Simulation summary

1. amorphous oxide of In and Zn in the atomic ratio 1:2, Zn atom (neighbours O at 1.93, 1.97, 2.02 and 2.09 Å; nearest metal Zn at 2.65 Å), melt-quench model no. 3, without defects: HSE06 ΔSCF on r²SCAN geometries (remark: not checked against measurements; a learned potential made the glass) core-level Zn 2p binding-energy shift (relative to its element's mean in the defect-free film) 0.16 eV
2. clean (110) surface of AlAs, reaction Ga(C2H5)3(g) → Ga(C2H5)2* + C2H5* (dissociative adsorption; Ga(C2H5)2 goes to the As atom and C2H5 to the Al atom) at two bonded surface atoms (bare Al and bare As), 1.36 nm² supercell: r²SCAN+rVV10 length of the new Ga-As bond in the product 2.41 Å, length of the new C-Al bond in the product 1.98 Å
3. H-passivated Si(111), reaction Cl(g) + H* → HCl(g) (abstraction by a radical) at a surface Si atom, cell area 1.15 nm²: rev-vdW-DF2//r²SCAN+rVV10 (remark: not checked against measurements; other bonds change too) reaction energy (from the separated reactants to the separated products) -1.13 eV, reaction energy (from the separated reactants to the adsorbed products, before desorption) -1.37 eV, desorption energy of the gaseous product 0.24 eV
4. amorphous Ga-Zn oxide (Ga:Zn = 1:1), Zn atom (bonded to 4 O at 1.91 to 2.22 Å), defect-free, quenched sample 8: HSE06 on r²SCAN geometries (remark: such values missed their lab check; a learned potential made the glass) quadrupole coupling C_Q of ⁶⁷Zn 26.4 MHz
5. clean (0001) surface of ruthenium, band of the antisymmetric C-H stretch of CH3 bonded to N (2 modes per cell) at the reacting site before the step NMe2* → NMe* + CH3* (earlier: NMe2 is adsorbed alone), 1.0 nm² surface cell: rev-vdW-DF2 mean length of the stretching bonds 1.107 Å
6. sinoite (Si2N2O), pair made of N on the O site and a B substitutional on Si, charge state +2, C1 symmetry: PBEsol at r²SCAN's lattice (remark: the ground state's spin is unsure) bond length N-N (at the defect) 1.285 Å, bond length B-N (the shortest at the defect) 1.386 Å
7. hexagonal Nb1 Si2 (P6_222), freestanding 0.78 nm thick membrane with (10-11) surface orientation, made, 20-layer slab, Si-terminated on both sides, outermost Si–Si interlayer spacing 0.67 Å before relaxation: r²SCAN (remark: not checked against measurements; partly reconstructed from the ideal cut) excess energy over the bulk crystal (0 K, surplus atoms referred to diamond Si) 0.483 eV/atom, excess energy per nominal surface area (0 K, surplus atoms referred to diamond Si) 2.07 J/m²
8. Al_Mo at the coincidence interface of tetragonal MoSi2(110) with TiN(001), substituting for Mo 1.4 Å from the interface plane, one solute atom per 1.06 nm², matched at 6:12 surface cells, rotated by 1.7°, TiN strained by 2.7% and -3.8%: r²SCAN (remark: not checked against measurements; an idealized interface, with no sites tried inside the TiN; a lower, rearranged form isn't counted) segregation energy from a substitutional site in bulk MoSi2 (negative if bound) -1.90 eV
9. a-InGaZnO (In:Ga:Zn = 1:1:2), O atom (neighbours Ga at 1.85 Å (which has 4 O), Zn at 1.92 Å (5 O), In at 2.04 Å (5 O); 3.28 Å from the defect) at an O vacancy (charge 0; the missing O was bonded to 1 In, 1 Ga and 2 Zn; nearest metals Ga at 1.6 Å, In at 1.6 Å, Zn at 2.7 Å, Zn at 2.9 Å and Ga at 3.1 Å), broadened by 1 eV, energy scale aligned to the experimental peak of ZnO: LAK with a full core hole on r²SCAN geometries (remark: not checked against measurements; a learned potential made the glass) peak cross-section of the O K-edge absorption (1st of 4 peaks) 0.76 Mb, peak cross-section of the O K-edge absorption (2nd of 4 peaks) 0.85 Mb, peak cross-section of the O K-edge absorption (3rd of 4 peaks) 0.58 Mb, peak cross-section of the O K-edge absorption (4th of 4 peaks) 0.42 Mb
10. N-for-O substitution in amorphous Ga-Zn oxide with 5 Ga to every 1 Zn, Fermi energy set to the CBM, with respect to ½N2 and ½O2: DD-PBE0 (remark: a learned potential made the glass; not checked against measurements, and a related check on crystals missed) standard deviation over sites of the formation energy (charge +1) 0.47 eV, standard deviation over sites of the formation energy (charge -1) 0.23 eV
11. substrate-free HfO2 film with a thickness of 6 cation layers, cut parallel to the (010) plane of the polar Pca21 crystal, polar axis c, 2×1 cell, bare, doped with 2 La for Hf and 1 O vacancy per 53 Å² cell, dopants in the second cation layer at the face with the higher vacuum level before doping: PBEsol on r²SCAN+rVV10 geometries (remark: the same calculation in r2SCAN+rVV10 missed its lab check; includes the doped film's leaving its phase with the dopants in the middle) segregation energy from the film's middle (negative if favorable) -0.084 eV per La
12. chlorine-doped CdTe (F-43m) with a dopant concentration of 2.3×10²⁰ atoms/cm³ (1.56% of the tellurium replaced), periodic dopant array, charge state q = 0, cell fixed to the undoped r2SCAN+rVV10 lattice, no SOC: r²SCAN (remark: not checked against measurements) Fermi level above the conduction band edge (undoped host with as many electrons in jellium) 0.779 eV
13. Si, pair made of a H interstitial defect and a substitutional Ag impurity, charge 0, spin 1, about C3v symmetry, nucleus: Si with 3 Si at 2.32 to 2.33 Å and 1 Ag at 2.44 Å, with the most spin, mean of 3 alike: PBEsol on HSE06 geometries (remark: not fully relaxed) net spin on the atom (in its Voronoi cell) 0.231 electrons
14. AlN(0001) surface with three F atoms per four surface Al atoms, F atom (bonded to W; F-W 1.80 Å; one of 3 alike) of intact adsorbed WF6, adsorbate coverage of 1.00 per nm²: PBEsol ΔSCF on r²SCAN+rVV10 geometries (remark: its lab check passed, but had no case like this; the slab has an unscreened polarization field; the slab's own field lowers the top's lines by roughly 0.55 eV against the substrate's; a bond of the surface opens; less sure, as electrons probably drifted into a level that the hole pulls down) core-level F 1s binding energy (from the vacuum level of the adsorbate-free surface, calibrated to one measured line) 693.21 eV
15. o-ZrO2 (Pca2₁, polar) with 3.12% of O sites vacant and uncompensated, coherent with the polar phase's (001) plane at 0% biaxial strain, in its own energetically preferred orientation, Zr32O62 simulation cell: r²SCAN+rVV10 (remark: not checked against measurements) energy relative to the polar Pca21 film 0.0 meV per formula unit
16. the reaction AlH(acac)* → AlH* + acac* on Al/Ru-terminated RuAl(110), acac: acetylacetonate: RPBE//rev-vdW-DF2 (remark: DFT didn't follow the whole path) activation barrier from the adsorbed reactant 2.48 eV